Relaxed structures from a DFT study of the reaction H2O* → OH* + H* on Si-terminated tetragonal WSi2(112) precovered with 14.5 O per nm²

They can include metastable forms and reference structures, such as a clean host or a free molecule. Learned potentials proposed many of the starting structures, and made any amorphous part.

A slab (O18Si60W24), relaxed in rev-vdW-DF2 with the first 48 atoms held:
102
Lattice="12.8777 0 0 -3.2607 9.6582 0 0 0 25" pbc="T T F"
Si 3.079 3.092 6
Si 9.518 3.092 6
Si -0.154 6.311 6
Si 6.285 6.311 6
Si 3.051 9.531 6
Si 9.49 9.531 6
Si 5.51 2.3 6.67
Si 11.949 2.3 6.67
Si 2.276 5.519 6.67
Si 8.715 5.519 6.67
Si -0.957 8.739 6.67
Si 5.482 8.739 6.67
W 1.479 1.485 7.322
W 7.918 1.485 7.322
W 4.685 4.705 7.322
W 11.124 4.705 7.322
W 1.451 7.924 7.322
W 7.89 7.924 7.322
Si 3.887 0.671 7.973
Si 10.326 0.671 7.973
Si 0.654 3.89 7.973
Si 7.093 3.89 7.973
Si 3.86 7.109 7.973
Si 10.299 7.109 7.973
Si 3.085 3.098 8.643
Si 9.524 3.098 8.643
Si -0.148 6.317 8.643
Si 6.29 6.317 8.643
Si 3.057 9.537 8.643
Si 9.496 9.537 8.643
W 5.493 2.283 9.294
W 11.932 2.283 9.294
W 2.26 5.503 9.294
W 8.699 5.503 9.294
W -0.973 8.722 9.294
W 5.465 8.722 9.294
Si 1.462 1.468 9.946
Si 7.901 1.468 9.946
Si 4.668 4.688 9.946
Si 11.107 4.688 9.946
Si 1.435 7.907 9.946
Si 7.874 7.907 9.946
Si 3.893 0.676 10.616
Si 10.332 0.676 10.616
Si 0.66 3.896 10.616
Si 7.099 3.896 10.616
Si 3.866 7.115 10.616
Si 10.304 7.115 10.616
W 9.533 3.087 11.202
W -0.163 6.325 11.207
W 3.057 9.515 11.194
W 9.479 9.527 11.211
W 3.046 3.07 11.305
W 6.292 6.323 11.259
Si 8.729 5.512 11.959
Si -0.92 8.703 11.953
Si 11.859 2.236 12.067
Si 5.506 2.261 12.052
Si 2.188 5.514 12.051
Si 5.408 8.745 12.052
Si 1.341 1.562 12.536
Si 11.224 4.795 12.509
Si 8.058 1.514 12.572
Si 4.781 4.677 12.576
Si 7.921 7.931 12.559
Si 1.586 7.985 12.597
W 7.193 3.857 13.132
W 0.569 3.96 13.201
W 3.905 7.065 13.19
W 10.305 7.154 13.183
W 3.97 0.647 13.275
W 10.319 0.671 13.264
Si 6.359 6.092 13.861
O 1.744 0.994 14.104
O 5.959 0.576 14.517
O 8.962 3.893 14.661
Si 9.868 5.296 14.741
O -0.433 7.123 14.731
O 9.98 8.411 14.652
O -0.104 3.097 14.838
Si 5.524 8.326 14.79
O 3.264 6.083 14.914
Si 6.552 2.156 14.956
Si 3.89 2.435 15.024
Si 3.004 8.618 15.028
Si 9.304 2.238 15.126
Si 2.124 4.957 15.111
Si -0.254 5.502 15.142
O 6.822 9.259 15.059
Si 11.774 1.825 15.214
Si 0.268 8.603 15.169
Si 1.05 0.026 15.328
O 2.806 3.508 15.56
O 11.127 5.114 15.789
O 7.884 1.884 15.9
O 5.257 2.651 15.899
O 1.681 8.31 15.97
O 4.396 8.644 15.962
O -0.07 0.886 16.111
O 10.544 2.333 16.212
O 0.979 5.383 16.246
O -0.888 9.259 16.188
